Simulation summary

At the DFT (r2SCAN) level, the point defect Pb_Bi in BiZnPd6 (P4/mmm) (1 in 4) shows an electronic DOS in a window of about ±0.4 eV centered on the Fermi energy of 0.684 states/eV per atom.
At the hybrid DFT (HSE06) level, the Sc2S(10-10) surface (P63/mmc) (5.9 Å film) (remark: doubtful: it includes the strain energy of another functional's geometry) shows a surface energy per unit area of 1.11 J/m².
According to DFT (r2SCAN), Ba3Ga2Ge2 (Immm) has a unit-cell edge length a of 4.331 angstrom, a unit cell dimension b of 5.089 angstrom and a c of 19.83 angstrom.
According to hybrid DFT (HSE06), the point defect Pt_Ag (4-fold site) in Ag2SiS3 (P21/c) (12.5% Pt) has a unit-cell edge length a of 6.626 angstrom, a unit cell dimension b of 6.952 angstrom, a c of 13.00 angstrom, a mean distance between the dopant and its 4 nearest neighbours of 2.476 angstrom and a relative variation of the volume per atom of 1.158 %.
At the r2SCAN+rVV10 level, CrSc2H6 (Fm-3m) (remark: doubtful: it includes the strain energy of another functional's geometry) shows a formation energy from the elements of -0.54 eV atom⁻¹.
At the DFT (PBEsol) level, the neutral point defect V_Hf in AgAuZrHf (P4mm) (32-atom cell, from the pure elements) shows a defect formation enthalpy ΔHf of 3.23 eV.
According to hybrid DFT (HSE06), the Sc5C(11-20) surface (R-3m) (4.9 Å film) has an electronic DOS in a window of about ±0.2 eV centered on the Fermi energy of 0.814 states/eV per atom.
At the OFR2 level, P substituting for O (site 3 of 8) in NbTi3O8 (Cm) (1 in 24) shows an electronic DOS in a window of about ±0.4 eV centered on the Fermi energy of 0.406 states/eV per atom.
At the WC level, the ordered Ba0.5Sr0.25Ca0.25(110) surface (P4mm) (13.5 Å film) shows an electron work function of 1.03 eV.
According to DFT (r2SCAN), Sn3IrLa (I4mm) has a mean atomic volume of 25.3 Å3/atom.
At the vdW-DF-C09 level, In4IrLa (Pmma) shows an electronic DOS in a window of about ±0.4 eV centered on the Fermi energy of 0.423 states/eV per atom.
At the DFT (PBEsol) level, the point defect B_O in Rh3CaO4 (Pm-3n) (1 in 16) shows an electronic DOS in a window of about ±0.4 eV centered on the Fermi energy of 0.841 states/eV per atom.
At the DFT (PBEsol) level, the neutral point defect Pd_Y (4-fold site) in Pd2Y3 (P4/mbm) (30-atom cell, Pd-rich) shows a defect formation enthalpy ΔHf of -2.04 eV.
According to DFT (r2SCAN), the point defect Fe_Co (site 1 of 2) in Co3Ru3Ta2 (Pmm2) (1 in 12) (remark: doubtful: the cells may be in different spin or electronic states, so their differences needn't come from the stated change) has an electronic DOS in a window of about ±0.4 eV centered on the Fermi energy of 0.833 states/eV per atom and a total magnetization of the cell of 20.44 Bohr magnetons.
At the DFT (PBEsol) level, the neutral point defect V_Y (site 2 of 3) in Rh3Y7 (P63mc) (40-atom cell) shows an electronic DOS in a window of about ±0.4 eV centered on the Fermi energy of 0.978 states/eV per atom.
According to DFT (r2SCAN), the SnPd2Ca(10-10) surface (P63/mmc) (7.9 Å film) has an electron work function of 3.44 eV.
According to hybrid DFT (HSE06), the neutral point defect Vac_O (site 5 of 5) in VTaO5 (Pmc21) (28-atom cell) has a computed highest occupied to lowest unoccupied eigenvalue gap of 1.314 eV, a total magnetization of the cell of 2 Bohr magnetons and a largest on-site spin moment of 0.788 Bohr magnetons.
According to DFT (PBEsol), the point defect In_Al in AlPt3 (P4/mbm) (1 in 8) has a substitution energy of 1.61 eV.
At the PET-MAD-S 1.6 (machine-learned potential) level, PbPdF6 (R-3m) shows a single-crystal elastic constant C44 of 27.25 GPa, a ν (Hill average) of 0.352, a vL (polycrystal) of 3.779 km/s, a polycrystalline transverse sound velocity of 1.805 km/s and a θD from elastic constants of 254.1 K.
According to DFT-LDA, the point defect Mg_Tl in thallium chloride (Fm-3m) (1 in 16) has a substitution energy of -0.69 eV.
According to PET-MAD-S 1.6 (machine-learned potential), the AlRu3Sc2(100) surface (Cmmm) (4.3 Å film) has a surface energy per unit area of 2.19 J/m².
At the hybrid DFT (HSE06) level, Co5Mn2 (C2/m) shows a total magnetic moment per atom of 2.26 μB/atom.
According to r2SCAN+D3(BJ)-ATM, the point defect Ti_Y (next to 3 Ca, 12 Mg and 1 Y) in Y3Mg8Ca (P3m1) (1 in 9) has a substitution energy of 1.50 eV.
At the hybrid DFT (HSE06) level, the point defect Ni_In in B1 indium arsenide (1 in 16) (remark: doubtful) shows a substitution energy of 0.07 eV.